Computed values

compound  system  functional  remark  ε(0/-1) − E_VBM at ΔV/V = -1.5% (hydrostatic) [eV]  ε(0/-1) − E_VBM at ΔV/V = +1.5% (hydrostatic) [eV]  defect level E(0/-1) − Ev, (001) biaxial strain of -2% [eV]  defect level E(0/-1) − Ev, (001) biaxial strain of +2% [eV]  ε(0/-1) − E_VBM under [100] uniaxial stress at -1% strain [eV]  ε(0/-1) − E_VBM under [100] uniaxial stress at +1% strain [eV]
m-hafnium(IV) oxide  Pd atom occupying a Hf lattice site (Pd_Hf), ground-state structure at each charge state q  hybrid DFT (HSE06)  the supercell may bias an open shell's anisotropy; not checked against measurements  2.410  2.229  2.637  2.034  2.379  2.245